Simulation summary

trigonal RbNaBiF6 (P-31c)
functional: DFT (r2SCAN)
calculated band gap Eg: 0.62 eV

pyrochlore Cd2Re2O7
functional: rev-vdW-DF2
calculated band gap Eg: 0.00 eV
experiment: band gap 0 eV (pyrochlore, a metal, no gap)

MgZn2Cr3O8 (R-3m)
functional: hybrid DFT (HSE06)
calculated band gap Eg: 0.39 eV

KCu4AsS4 (P21), on the r2SCAN structure
functional: G0W0 from HSE06
calculated band gap Eg: 2.64 eV

hashemite (barium chromate), r²SCAN-relaxed geometry
functional: evGW0
calculated band gap Eg: 5.54 eV
experiment: band gap 2.6 eV

orthorhombic CuInTeS (I212121)
functional: GW (G0W0 from HSE06)
calculated band gap Eg: 1.07 eV

trigonal AcPtSnO6 (P-31c)
functional: hybrid DFT (HSE06)
calculated band gap Eg: 0.76 eV

pseudobrookite-type magnesium dititanate, r²SCAN-relaxed geometry
functional: evGW0
calculated band gap Eg: 5.20 eV
experiment: band gap 3.6 eV (298 K)

monoclinic Cs8Br4Cl3 (C2/m)
functional: hybrid DFT (HSE06)
calculated band gap Eg: 0.64 eV

monoclinic Ba6Sn2P (P21/c)
functional: hybrid DFT (HSE06)
calculated band gap Eg: 0.74 eV

monoclinic K6Yb3P5S20 (C2/c), using the r2SCAN-rVV10 relaxed structure
functional: r2SCAN+U, with Yb³⁺ and U = 5 eV
calculated band gap Eg: 0.81 eV

tetragonal K2PaPuO6 (P4/mmm)
functional: DFT (r2SCAN)
calculated band gap Eg: 1.29 eV